{"compound": "Ta2O5", "space_group": "Cmmm, #65", "system": "-0.8% uniaxial strain along [001]", "measured": "unstrained Ta2O5 (phase not stated): band gap 3.85 eV (crystalline)", "method": "HSE06@PBE", "calculated E_gap [eV]": 3.97}
{"compound": "ordered Mg0.5Zn0.5O", "space_group": "Pmmn, #59", "system": "-1% biaxial strain in the (010) plane", "method": "PBEsol", "E_strained − E_unstrained [meV per atom]": 1.909, "direction-averaged in-plane stress σ_ip (positive for tension) [GPa]": -3.054}